First-principles data

wurtzite AlN in P6$_3$mc, point defect Re$_\text{Al}$, charge state 0, defect concentration 1×10²⁰ cm⁻³, orientational average / r2SCAN + T-matrix and Boltzmann transport (remark: this method missed its lab check) / reduction of the lattice thermal conductivity at 300 K 71 % / added thermal resistivity at 300 K 7.1 m K/kW
zinc-blende GaAs, point defect O$_\text{As}$, defects of charge +1 at 1 × 10²⁰ cm⁻³, no scattering by free electrons or holes / PBEsol (partly with r2SCAN force constants) + T-matrix and Boltzmann transport (remark: the same calculation in r2SCAN missed its lab check on dopants that give free carriers; the defect's scattering is probably a little low) / reduction of the lattice thermal conductivity at 300 K 52 % / added thermal resistivity at 300 K 30 m K/kW
4H-SiC in P63mc, F on C's site, 4H polytype, hexagonal (h) C site, neutral, 1 unpaired electron, F relaxed off the site, 1e20 defects/cm³, averaged over directions / HSE06 (partly with r2SCAN force constants) + T-matrix and Boltzmann transport (remark: the same calculation in r2SCAN missed its lab check; leaves out scattering by the defect's spin or reorientation; may not be converged in the phonon mesh; from a small supercell, whose images affect the defect strongly; rough, as a distortion around the defect is nearly unstable) / reduction of the lattice thermal conductivity at 300 K 67 % / added thermal resistivity at 300 K 4.2 m K/kW
corundum (Al$_2$O$_3$), point defect H$_\text{O}$, q = -1, H relaxed off-site to a vacancy–interstitial-like geometry, no electron–phonon scattering, defect density 1e20 cm⁻³, isotropic average / HSE06 (partly with r2SCAN force constants) + T-matrix and Boltzmann transport (remark: the same calculation in r2SCAN missed its lab check on dopants that give free carriers; the defect's scattering is probably a little low) / reduction of the lattice thermal conductivity at 300 K 24 % / added thermal resistivity at 300 K 8.3 m K/kW
ZnInGaO4 in R3m, Sc on Ga's site, ordered model, neutral, 1e20 defects/cm³, averaged over directions / r2SCAN + T-matrix and Boltzmann transport (remark: this method missed its lab check; the real, disordered material conducts heat much less well; probably a little high, from the phonon mesh) / reduction of the lattice thermal conductivity at 300 K 2.3 % / added thermal resistivity at 300 K 0.94 m K/kW
zinc-blende BP, point defect Zr$_\text{B}$, charge state +1, off-center Zr, free-carrier scattering neglected, defect concentration 1×10²⁰ cm⁻³ / HSE06 (partly with r2SCAN force constants) + T-matrix and Boltzmann transport (remark: the same calculation in r2SCAN missed its lab check on dopants that give free carriers; from a small supercell, whose images affect the defect strongly) / reduction of the lattice thermal conductivity at 300 K 76 % / added thermal resistivity at 300 K 5.8 m K/kW
diamond cubic Si in Fd-3m, interstitial N, neutral, 1 unpaired electron, 1e20 defects/cm³ / PBEsol (partly with r2SCAN force constants) + T-matrix and Boltzmann transport (remark: the same calculation in r2SCAN missed its lab check; leaves out scattering by the defect's spin or reorientation; from a small supercell, whose images affect the defect strongly) / reduction of the lattice thermal conductivity at 300 K 43 % / added thermal resistivity at 300 K 5.8 m K/kW
wurtzite GaN, point defect O$_\text{i}$, q = -2, defect density 1×10²⁰ cm⁻³, without phonon-carrier scattering, orientational average / PBEsol (partly with r2SCAN force constants) + T-matrix and Boltzmann transport (remark: the same calculation in r2SCAN missed its lab check on dopants that give free carriers; the defect's scattering is probably a little low) / reduction of the lattice thermal conductivity at 300 K 59 % / added thermal resistivity at 300 K 6.3 m K/kW
C in Fd-3m, F on C's site, charge -1, 2 unpaired electrons, no free-carrier scattering, 1e20 defects/cm³ / r2SCAN + T-matrix and Boltzmann transport (remark: this method missed its lab check on dopants that give free carriers; leaves out scattering by the defect's spin or reorientation) / reduction of the lattice thermal conductivity at 300 K 74 % / added thermal resistivity at 300 K 1.2 m K/kW
zinc-blende Ge$_{0.5}$Si$_{0.5}$, point defect Cr$_\text{Si}$, ordered structure, neutral charge state, 2 unpaired electrons, defect concentration 1×10²⁰ cm⁻³ / HSE06 (partly with r2SCAN force constants) + T-matrix and Boltzmann transport (remark: the same calculation in r2SCAN missed its lab check; leaves out scattering by the defect's spin or reorientation; from a small supercell, whose images affect the defect strongly; the real, disordered material conducts heat much less well) / reduction of the lattice thermal conductivity at 300 K 65 % / added thermal resistivity at 300 K 14 m K/kW
ZB InP, point defect Te$_\text{P}$, defects of charge +1 at 1 × 10²⁰ cm⁻³, no scattering by free electrons or holes / PBEsol (partly with r2SCAN force constants) + T-matrix and Boltzmann transport (remark: the same calculation in r2SCAN missed its lab check on dopants that give free carriers; the defect's scattering is probably a little low) / reduction of the lattice thermal conductivity at 300 K 58 % / added thermal resistivity at 300 K 27 m K/kW
B1 MgO, point defect Mn$_\text{Mg}$, neutral defect with 5 unpaired electrons, concentration 1 × 10²⁰ cm⁻³ / HSE06 (partly with r2SCAN force constants) + T-matrix and Boltzmann transport (remark: the same calculation in r2SCAN missed its lab check; leaves out scattering by the defect's spin or reorientation) / reduction of the lattice thermal conductivity at 300 K 15 % / added thermal resistivity at 300 K 3.2 m K/kW
BN in F$\bar{4}$3m, point defect As$_\text{B}$, neutral point defects, number density 1·10²⁰ cm⁻³ / HSE06 (partly with r2SCAN force constants) + T-matrix and Boltzmann transport (remark: the same calculation in r2SCAN missed its lab check; from a small supercell, whose images affect the defect strongly) / reduction of the lattice thermal conductivity at 300 K 69 % / added thermal resistivity at 300 K 2.5 m K/kW
cubic BAs in F-43m, P on As's site, neutral, 1e20 defects/cm³ / HSE06 (partly with r2SCAN force constants) + T-matrix and Boltzmann transport (remark: the same calculation in r2SCAN missed its lab check) / reduction of the lattice thermal conductivity at 300 K 83 % / added thermal resistivity at 300 K 3.0 m K/kW
Ge-I, point defect Se$_\text{Ge}$, neutral point defects, number density 1·10²⁰ cm⁻³ / HSE06 (partly with r2SCAN force constants) + T-matrix and Boltzmann transport (remark: the same calculation in r2SCAN missed its lab check; rough, as its electronic state depends on the k-points; the force constants are rough) / reduction of the lattice thermal conductivity at 300 K 43 % / added thermal resistivity at 300 K 11 m K/kW